DFT results

Si4GeC3 (Cm), +1.5% [010] uniaxial strain; r²SCAN; DOS within ~0.2 eV of E_F 0.086 states/eV per atom
Hf2TiSe4Te2 (P3m1), +0.8% biaxial strain in the (0001) plane; LDA (remark: doubtful); DOS within ~0.2 eV of E_F 0.217 states/eV per atom